DFT results

formula; space group; case; method; result
GdCo2Ni2B; Cmmm; -; r²SCAN; ΔH_f -0.30 eV per atom
silicon monotelluride; Cmc2_1; -; r2SCAN+rVV10; magnetic moment 0.00 μ_B/atom
Ba2Ag2Se3; R-3m; -; HSE06; calculated lowest direct bandgap 2.13 eV
Sm3GaO6(110); Cmc2_1; -; r²SCAN; surface energy 1.09 J m⁻²
AgCdGaTe3; Cc; -; r2SCAN+rVV10; "mass per unit volume 5.88 g/cm3; decomposition energy (negative if stable) 15 meV per atom; E_coh 2.85 eV per atom"
HfIr2; Cmmm; (201) surface; r²SCAN; work function 3.96 eV
La2Zn3Ga5(130); Ibam; -; r²SCAN; work function 3.65 eV
α-La2WO6; -; -; r²SCAN; bulk modulus 129 GPa
Ba7PbAl16O32; P3; -; r2SCAN0; static ε_r 11.5
Ba3Ag4Cd4; Immm; -; r²SCAN; ΔH_f -0.29 eV per atom
columbite-type nickel metavanadate; -; -; r2SCAN+U; "mass per unit volume 4.81 g/cm3; decomposition energy (negative if stable) 7 meV per atom"
CaRhH2; P4/mmm; -; r²SCAN; magnetic moment 0.00 μ_B/atom